Calculated properties

formula	symmetry	system	functional	electron work function [eV]
Ca3Ga4Al2	C2/m	(010) surface, 6.6 Å film	HSEsol	3.7